Task: estimate the r²SCAN+rVV10 result for MoBr2F (Immm).
Answer: density 4.76 g cm⁻³ and energy of cohesion 3.80 eV per atom

Q: What does r2SCAN give for the sodium nickel iron oxide Na4Ni3FeO8 (C2/m)?
A: The density is 4.71 g cm⁻³, the energy relative to competing phases is 24 meV per atom and the energy of cohesion is 4.33 eV per atom.

Q: What does PBE+U give for the iron chromium vanadium oxide FeCrVO7 (R3)?
A: The density is 2.56 g cm⁻³.

Task: estimate the r²SCAN+U result for NaSiBO4 (P-3).
Answer: density 2.96 g cm⁻³ and energy relative to competing phases 29 meV per atom

Task: estimate the r²SCAN+rVV10 result for WO3 (Pnma).
Answer: density 7.86 g cm⁻³, energy relative to competing phases 72 meV per atom and energy of cohesion 6.50 eV per atom
In experiments on WO3 (P21/c), the density is 7.29 g/cm³ (298 K) and the cohesive energy is 2439.8 kJ/mol, or 6.3217 eV per atom (atomisation enthalpy at 298 K).

Task: estimate the PBE+U result for the lithium manganese oxide Li2Mn3O7 (C2/m).
Answer: density 3.92 g cm⁻³

Q: What does r2SCAN give for HgAsO3 (P-31m)?
A: The density is 6.84 g cm⁻³, the energy relative to competing phases is -24 meV per atom and the energy of cohesion is 3.43 eV per atom.

Q: What does PBE give for CsI (cesium iodide) (Amm2)?
A: The density is 0.92 g cm⁻³, the energy relative to competing phases is 151 meV per atom and the energy of cohesion is 2.44 eV per atom.
Measurements on CsI (bcc, Pm-3m) find a cohesive energy of 2.67 eV per atom. Measurements on CsI (cubic, Pm-3m) find a density of 4.51 g/cm³ (298 K).

Q: What does r²SCAN+U give for Na3MnScO3F2 (P3m1)?
A: The density is 3.51 g cm⁻³ and the energy relative to competing phases is 12 meV per atom.

Q: What does PBE give for BaBiO2I (Cmcm)?
A: The density is 6.38 g cm⁻³, the energy relative to competing phases is -98 meV per atom and the energy of cohesion is 4.23 eV per atom.

Task: estimate the r2SCAN result for WCo (P4/mmm).
Answer: density 15.21 g cm⁻³, energy relative to competing phases 130 meV per atom, energy of cohesion 6.22 eV per atom and total DOS at the Fermi energy 0.43 per eV per atom

Q: What does PBE give for the terbium chromium boride TbCrB4 (Cmmm)?
A: The density is 7.14 g cm⁻³, the energy relative to competing phases is 5 meV per atom and the total DOS at the Fermi energy is 0.05 per eV per atom.

Q: What does r²SCAN+U give for CaFe2SiO6 (Cc)?
A: The density is 3.96 g cm⁻³.

Q: What does r2SCAN give for NaV3C2O2 (P6_3/mmc)?
A: The density is 5.04 g cm⁻³, the energy relative to competing phases is 86 meV per atom, the energy of cohesion is 5.91 eV per atom and the total DOS at the Fermi energy is 0.33 per eV per atom.

Task: estimate the r2SCAN result for NiHg7OF (C2/m).
Answer: density 12.01 g cm⁻³, energy relative to competing phases 67 meV per atom, energy of cohesion 1.60 eV per atom and total DOS at the Fermi energy 0.25 per eV per atom

Task: estimate the r²SCAN+rVV10 result for ReOCl4 (I4).
Answer: density 4.11 g cm⁻³, energy relative to competing phases -34 meV per atom and energy of cohesion 3.75 eV per atom
Experiment gives ReOCl4 (phase not stated) a density of 3.76 g/cm³.

Q: What does r²SCAN+rVV10 give for RhAs (F-43m)?
A: The density is 7.36 g cm⁻³, the energy of cohesion is 4.62 eV per atom and the total DOS at the Fermi energy is 0.543 per eV per atom.
Experimentally, RhAs (cherepanovite, Pnma) has a density of 9.72 g/cm³.

Task: estimate the PBE result for PbTiB2O6 (Pmn2_1).
Answer: density 4.82 g cm⁻³, energy relative to competing phases 54 meV per atom and energy of cohesion 6.27 eV per atom

Task: estimate the r²SCAN+rVV10 result for AgBiTe2 (silver bismuth telluride) (R3m).
Answer: density 7.51 g cm⁻³, energy relative to competing phases 29 meV per atom and energy of cohesion 2.85 eV per atom
When AgBiTe2 (room-temperature phase, hexagonal) is measured, the density is 8.3 g/cm³ (298 K, not thermodynamically stable, X-ray).

Task: estimate the r²SCAN+D4 result for LiSiBO4 (I-4).
Answer: density 2.80 g cm⁻³ and energy relative to competing phases -10 meV per atom

Task: estimate the r2SCAN result for the lithium magnesium aluminum fluoride LiMgAlF6 (P-31c).
Answer: density 3.25 g cm⁻³, energy relative to competing phases 7 meV per atom and energy of cohesion 5.07 eV per atom

Q: What does PBE give for NbV2Co3Sb3 (Imm2)?
A: The density is 7.99 g cm⁻³, the energy relative to competing phases is 8 meV per atom, the energy of cohesion is 4.75 eV per atom and the total DOS at the Fermi energy is 1.15 per eV per atom.

Q: What does r²SCAN+U give for the cesium vanadium fluoride Cs7V2F11 (I4/mmm)?
A: The density is 4.78 g cm⁻³ and the energy relative to competing phases is 12 meV per atom.

Q: What does r2SCAN give for MnIF7 (P4/nmm)?
A: The density is 4.07 g cm⁻³ and the energy of cohesion is 3.18 eV per atom.

Q: What does r2SCAN give for Np2Se3S2 (P4_2/mcm)?
A: The density is 8.24 g cm⁻³, the energy relative to competing phases is 85 meV per atom, the energy of cohesion is 4.65 eV per atom and the total DOS at the Fermi energy is 0.33 per eV per atom.

Q: What does r2SCAN give for the calcium manganese oxide CaMnO2 (Fd-3m)?
A: The density is 4.33 g cm⁻³, the energy relative to competing phases is 47 meV per atom and the energy of cohesion is 5.26 eV per atom.

Q: What does PBE give for the scandium iridium boride ScIr3B2 (P6/mmm)?
A: The density is 13.64 g cm⁻³, the energy relative to competing phases is 2 meV per atom, the energy of cohesion is 7.05 eV per atom and the total DOS at the Fermi energy is 0.18 per eV per atom.

Task: estimate the r²SCAN+rVV10 result for AgSbCl (P-3m1).
Answer: density 5.18 g cm⁻³, energy relative to competing phases 97 meV per atom and energy of cohesion 2.82 eV per atom

Q: What does PBE give for the lanthanum cobalt iodide La2Co2I (P6_3/mmc)?
A: The density is 6.77 g cm⁻³, the energy relative to competing phases is -92 meV per atom, the energy of cohesion is 4.57 eV per atom and the total DOS at the Fermi energy is 0.93 per eV per atom.

Q: What does r2SCAN give for the Mn-Ir-Al compound Mn2Ir2Al (R-3m)?
A: The density is 12.50 g cm⁻³, the energy relative to competing phases is 46 meV per atom, the energy of cohesion is 5.48 eV per atom and the total DOS at the Fermi energy is 0.50 per eV per atom.

Q: What does r2SCAN give for the strontium lanthanum chromium oxide SrLaCrO4 (I4mm)?
A: The density is 6.13 g cm⁻³, the energy relative to competing phases is -25 meV per atom and the energy of cohesion is 6.09 eV per atom.

Task: estimate the r²SCAN+rVV10 result for Tl2BaGeTe4 (I-42m).
Answer: density 6.84 g cm⁻³ and energy of cohesion 3.32 eV per atom